With r²SCAN, we obtain for Ti2Ni7O11 in C2/m, monoclinic (remark: the magnetic order is undecided) a magnetic moment per atom of 0.10 Bohr magnetons per atom.
With PBE0, we obtain for LuBrF2 in P-3m1, trigonal a magnetic moment per atom of 0.00 Bohr magnetons per atom.
With PBE, we obtain for Fe4TaSc in P-3m1, trigonal a magnetic moment per atom of 0.97 Bohr magnetons per atom.
Calculations on BeCrO3H in P-3m1 with r2SCAN+rVV10 yield a magnetic moment per atom of 0.00 Bohr magnetons per atom.
Calculations on Hg3O2F2 in P-1, triclinic with r2SCAN+D4 yield a magnetic moment per atom of 0.00 Bohr magnetons per atom.
Calculations on VBa2O4 in P21/c, monoclinic with r2SCAN+U (remark: the magnetic order is undecided) yield a magnetic moment per atom of 0.00 Bohr magnetons per atom.
With r²SCAN, we obtain for Cd2Cs5F9 in I4/mmm, tetragonal a magnetic moment per atom of 0.00 Bohr magnetons per atom.
With r2SCAN+U+rVV10, we obtain for titanous chloride (TiCl3) in Cmmm, orthorhombic a magnetic moment per atom of 0.00 Bohr magnetons per atom.
Calculations on silver tin diselenide (AgSnSe2) in R-3m, rhombohedral with PBE yield a magnetic moment per atom of 0.00 Bohr magnetons per atom.
With r²SCAN, we obtain for WO3 in I4/mcm a magnetic moment per atom of 0.00 Bohr magnetons per atom.
With PBE, we obtain for PdMgF6 in R-3, rhombohedral a magnetic moment per atom of 0.00 Bohr magnetons per atom.
Calculations on oxygen (O) in C2/m, monoclinic with r²SCAN yield a magnetic moment per atom of 0.00 Bohr magnetons per atom.
Calculations on Tl2SeCl6 in Fm-3m with r2SCAN+rVV10 yield a magnetic moment per atom of 0.00 Bohr magnetons per atom.
Calculations on Nb3Fe in Pm-3n with PBE yield a magnetic moment per atom of 0.00 Bohr magnetons per atom.
With r²SCAN, we obtain for lutetium tetraboride (LuB4) in P4/mbm, tetragonal a magnetic moment per atom of 0.00 Bohr magnetons per atom.
Calculations on thallous chloroplatinate (Tl2PtCl6) in Fm-3m, cubic with r²SCAN yield a magnetic moment per atom of 0.00 Bohr magnetons per atom.
With r2SCAN+U, we obtain for lithium aluminum hexafluoride (Li3AlF6) in P-31m, trigonal a magnetic moment per atom of 0.00 Bohr magnetons per atom.
With r2SCAN+U, we obtain for monoclinic thulium nickelate (remark: 4f moments left out) a magnetic moment per atom of 0.20 Bohr magnetons per atom.
With r2SCAN+rVV10, we obtain for TaAgCl7 in Imma, orthorhombic (remark: the magnetic order is undecided) a magnetic moment per atom of 0.00 Bohr magnetons per atom.
With HSEsol, we obtain for MgCuAcS3 in Cmcm, orthorhombic a magnetic moment per atom of 0.00 Bohr magnetons per atom.
Calculations on Cs2BeMn2S4 in P42/nnm with r2SCAN+rVV10 yield a magnetic moment per atom of 0.00 Bohr magnetons per atom.
Calculations on β-tricalcium dinitride with HSE06 yield a magnetic moment per atom of 0.00 Bohr magnetons per atom.
Calculations on Ce2Co3Ni in R-3m with PBE yield a magnetic moment per atom of 0.00 Bohr magnetons per atom.
Calculations on Ni4Y3Si4 in Immm, orthorhombic with r²SCAN yield a magnetic moment per atom of 0.00 Bohr magnetons per atom.